Calculated properties

crystal & symmetry & case & theory & result \\
\hline
CuAl2 & I4/mcm & Sc migration by the vacancy mechanism, on Al's site, paired with a vacancy of Al & r²SCAN & Bader charge on Sc at the saddle point 1.44 e; m_Sc at the TS 0 μB; V$_{rel}$ (saddle point) 1.5 Å³; shortest Sc-Cu interatomic distance at the saddle point 2.73 Å; shortest Sc-Al interatomic distance at the saddle point 2.88 Å \\
lone scandium adatom on suspended monolayer 1H-TaS$_2$ with one oxygen dopant replacing an S atom of the upper face & - & where it lands from above & rev-vdW-DF2 & Bader charge of Sc 1.65 e; Hirshfeld magnetic moment of Sc 0.00 μB; total magnetization 0.0 μB; shortest Sc–O distance d$_{min}$ 1.95 Å; shortest Sc–S distance d$_{min}$ 2.38 Å; shortest Sc–Ta distance d$_{min}$ 3.02 Å \\
Ag & Fm-3m & Sc on Ag's site & r²SCAN & Bader charge on Sc 1.62 e; local magnetic moment on Sc 0 μB; relaxation volume 3.2 Å³; closest Sc-Ag contact 2.92 Å \\
gold (Au) & Fm-3m & vacancy-assisted Sc migration, on Au's site, paired with a vacancy of Au & r²SCAN & Bader charge of Sc in the lowest-energy configuration 1.74 e; m_Sc, lowest-energy state 0 μB; ground-state relaxation volume -5.1 Å³; shortest Sc–Au interatomic distance in the most stable configuration 2.88 Å \\
OsAl & Pm-3m & vacancy-assisted Sc migration, starting from Sc on Os's site and a vacancy of Os, whose lowest pair has Sc moved to Al's site & r²SCAN & Bader charge on Sc at the saddle point 1.43 e; m_Sc at the TS 0 μB; V$_{rel}$ (saddle point) 10.6 Å³; shortest Sc-Al interatomic distance at the saddle point 2.71 Å; shortest Sc-Os interatomic distance at the saddle point 2.89 Å \\
NbN & P-6m2 & Sc migration by the vacancy mechanism, on Nb's site, paired with a vacancy of Nb & r²SCAN & Bader charge on Sc at the saddle point 1.68 e; m_Sc at the TS 0 μB; V$_{rel}$ (saddle point) -1.5 Å³; shortest Sc-N interatomic distance at the saddle point 2.22 Å; shortest Sc-Nb interatomic distance at the saddle point 2.87 Å \\